Crystal, System, Theory, Remark, net growth per cycle of hafnium at a deposition temperature of 400 °C [atoms/nm²], net growth per cycle of silicon at a deposition temperature of 400 °C [atoms/nm²]
"thermal ALD of HfSi on Si-terminated HfSi(210) (axes b < c < a) from Hf(N(CH3)2)3Cp, then SiHCl3, then H2", "doses: 10 Pa for 2 s then 100 Pa for 10 s then 100 Pa for 10 s, with 5 s purges", a mean-field microkinetic model on r2SCAN+rVV10//rev-vdW-DF2 (worse than guessing on published processes), "this model missed its lab check; the model has no sink for the precursor's carbon, so any that stays limits growth; some by-products' volatility is assumed; no growth of HfSi, with solid HfN favoured; that may be false, as this functional puts deposition too far uphill", 0.00, 0.00